Computed values

r²SCAN+D3(BJ) run on Pt5SSe8Te (P3m1, #156) finished: density of states within about 0.4 eV of the Fermi energy = 0.243 states/eV per atom
HSE06 run on Sc6AlGaO (I-4m2) finished: density of states within about 0.4 eV of the Fermi energy = 0.808 states/eV per atom
r2SCAN run on Ni2PtCo2Mn3 (Fmm2, #42), +1.2% (001) biaxial strain (remark: doubtful: it relaxed to a cell whose proportions differ from the given one's by over 8%) finished: density of states within about 0.4 eV of the Fermi energy = 0.634 states/eV per atom, maximum local spin moment = 3.839 μB, strain energy = 2.583 meV atom⁻¹, average in-plane stress (tensile positive) = 2.603 GPa
r2SCAN run on SnNi5 (C2/m, #12), opposite spins on successive (010) layers finished: density of states within about 0.4 eV of the Fermi energy = 1.411 states/eV per atom, maximum local spin moment = 0.000 μB, energy with respect to the ferromagnetically initialized state = 11.60 meV per Ni atom
r2SCAN run on RhFeO4 (I41md, #109) finished: density of states within about 0.4 eV of the Fermi energy = 0.375 states/eV per atom, spin polarization around the Fermi energy = -6.79 %, maximum local spin moment = 1.608 μB
r²SCAN+D3(BJ) run on NbMo3Se6Te2 (P3m1), at 6 GPa finished: density of states within about 0.4 eV of the Fermi energy = 0.281 states/eV per atom
r2SCAN run on Al4PtNiCo10 (Imm2, #44) (remark: doubtful: the cells may be in different spin or electronic states, so their differences needn't come from the stated change) finished: density of states within about 0.4 eV of the Fermi energy = 0.889 states/eV per atom, spin polarization around the Fermi energy = -65.57 %, maximum local spin moment = 1.673 μB
rev-vdW-DF2 run on MoZrN2 (P-6, #174) finished: density of states within about 0.4 eV of the Fermi energy = 0.211 states/eV per atom
r2SCAN run on Co8Fe4Si3Ge (Pm-3m) finished: density of states within about 0.4 eV of the Fermi energy = 0.310 states/eV per atom, spin polarization around the Fermi energy = -4.63 %, maximum local spin moment = 3.103 μB
HSE06 run on Pt10AlTiP2 (I4/mmm, #139) finished: density of states within about 0.4 eV of the Fermi energy = 0.297 states/eV per atom
r²SCAN+D3(BJ)-ATM run on V3O (I-42m, #121) finished: density of states within about 0.4 eV of the Fermi energy = 0.715 states/eV per atom
HSE12s run on In2SnGeGa2Se6 (Amm2) finished: density of states within about 0.4 eV of the Fermi energy = 0.310 states/eV per atom